[HSE06 with spin-orbit coupling where it matters, over all directions] Ba4Sn3O10 (space group I4/mmm): effective mass of electrons = 0.35 m0
[HSE06 with spin-orbit coupling where it matters, over all directions] BaSi2O5 (space group Pnma), carriers: electrons: effective mass of electrons = 0.48 m0